First-principles data

| Formula | Space group | System | Theory | Remark | Result |
|---|---|---|---|---|---|
| Zr2Co3Ge4 | Cmce | - | DFT-r2SCAN | - | heat of formation -0.47 eV atom⁻¹ |
| AsBi3Te6 | R3m | - | DFT-r2SCAN | - | volume 34.7 Å³ per atom |
| OZr4(100) surface | Pm-3m | - | DFT-r2SCAN | - | surface energy γ 1.59 J/m² |
| MnNi7 | Fm-3m | - | DFT-r2SCAN | - | highest magnetic moment on any atom 3.51 μ_B; magnetisation μ0M 1.15 T; magnitude of the spin polarization at the Fermi level 67 %; magnetic energy difference ΔE = E_other − EFM (lowest-energy other order) 87 meV per magnetic atom |
| N2OTi6(013) surface | Pnnm | - | DFT-r2SCAN | - | surface energy γ 2.65 J/m² |
| PaC2 (protactinium dicarbide) | I4/mmm | - | r2SCAN+rVV10 | - | net spin moment 0.00 μB/atom |
| CoSi4 | I4/mmm | - | DFT-PBEsol | - | volume 13.8 Å³ per atom |
| Tl2Te5O13 | P-1 | - | r2SCAN+rVV10 | - | net spin moment 0.00 μB/atom |
| O6Sn2Ti | P4_2/mnm | - | the study of doping limits (r2SCAN+rVV10, against HSE06's band edges) | - | n-type Fermi-level limit below EC -0.59 eV; p-type pinning level E_pin − E_VBM 0.97 eV |
| LiAlMo2O8 (lithium aluminum molybdate) | P-1 | (001) face, against: CdTe | HSE06, as a correction to r2SCAN+rVV10 | about 1.6 eV more on a face of like energy | HSE06 ionization potential 8.53 eV; electron affinity χ calculated with HSE06 3.51 eV |
| MgTe2Zn | P-4m2 | - | DFT-r2SCAN | - | density 4.60 g cm⁻³; decomposition energy ΔEd (compound minus competing phases) 20 meV per atom; cohesive energy Ec 2.73 eV atom⁻¹ |
| Hg2MgTe3 | Cc | - | DFT-HSE06 | - | net spin moment 0.00 μB/atom |
| Al3Cr4Mg4S16Zn(010) surface | P2/m | - | DFT-r2SCAN | - | surface energy γ 0.73 J/m² |
| stannite-type CuInS4Zn2 | - | - | r2SCAN, harmonic | - | frequency of the lowest-lying optic mode at the Brillouin-zone centre (r²SCAN, imaginary taken as negative) 83 cm-1; highest Γ-point phonon frequency without LO-TO splitting (r2SCAN) 337 cm-1; lowest wavenumber of the cell-doubling phonons calculated with r2SCAN (negative if imaginary) 58 cm-1; softest unstable phonon frequency calculated with the r2SCAN functional (negative, or 0 if there is none) 0 cm-1; highest phonon frequency calculated with r2SCAN 352 cm-1; r²SCAN mean phonon frequency 202 cm-1 |
| IrOY3 | Cmcm | interstitial Si (Si_{i}) | DFT-r2SCAN | - | lattice volume expansion due to a single silicon interstitial 33.2 Å³; Δμ_tot of the cell upon incorporation of a single Si atom 0.00 μ_B |
| BDy2Rh6(111) surface | Fm-3m | - | RPA, on RPBE's structures | - | H adsorption energy (RPA) -0.95 eV; CO adsorption energy (RPA) -1.92 eV; RPA adsorption energy of H relative to that of CO 0.97 eV |
| Fe5Pt4 | I4/mmm | (109) surface | DFT-r2SCAN | - | surface energy γ 1.85 J/m² |
| β1-Mg3Nd | - | - | DFT-r2SCAN | - | heat of formation -0.15 eV atom⁻¹ |
| AlTcZr2(102) surface | P4/mmm | - | DFT-r2SCAN | - | surface energy γ 2.01 J/m² |
| VGe2 | P6222 | dilute Ga solute | DFT-r2SCAN | - | dilute heat of solution of Ga -0.22 eV; E_sol(Ga) at the solubility limit -0.06 eV; relaxation volume of the Ga solute -0.4 Å³; excess of the dissolution enthalpy at saturation over its element-referenced value 0.16 eV |
| MgSe4Y2 spinel | - | - | DFT-r2SCAN | - | energy cost of the most favourable interchange of two atoms of different species 1.10 eV |
| B5Bi3O12 | Pnma | Si at the B position (SiB) | the study of a defect in HSE06 (with r2SCAN+rVV10's lattice and size correction) | - | defect acceptor ionization energy EA − EV calculated with HSE06 4.34 eV; HSE06 ionization energy of the deepest defect level, measured from the nearer band edge 0.76 eV; silicon donor binding energy below the conduction band edge with the HSE06 hybrid functional 0.76 eV |
| Hg2Ir2O7(111) surface | Fd-3m | - | r2SCAN+rVV10 | - | surface energy γ 1.43 J/m² |
| Ag8Al7AsO16 | P1 | - | r2SCANh | - | calculated energy gap 2.08 eV |
| Cu3Se3Tl | R-3 | - | DFT-r2SCAN | - | compression modulus 37 GPa |
| Rb3Y(BO3)2 | Pnnm | - | DFT-r2SCAN | - | volume 15.6 Å³ per atom |
| Cu8O24PdSr15 | C2 | - | DFT-HSE06 | - | volume 14.3 Å³ per atom |
| Fe2Mn13 | C2/m | - | DFT-r2SCAN | - | volume 13.7 Å³ per atom |
| Ir4Si5 | P-4c2 | - | DFT-HSE06 | - | calculated energy gap 0.70 eV |
| BrCuIn2Se3 | Cm | - | DFT-r2SCAN | - | heat of formation -0.66 eV atom⁻¹ |
| Al18Co8Mn9Zn | C2/m | - | DFT-r2SCAN | - | density 5.55 g cm⁻³; decomposition energy ΔEd (compound minus competing phases) 36 meV per atom; cohesive energy Ec 4.07 eV atom⁻¹; DOS at the Fermi level 0.38 per eV per atom |
| F2O5S2(211) surface | P-42_1c | - | r2SCAN+rVV10 | - | surface energy γ 0.13 J/m² |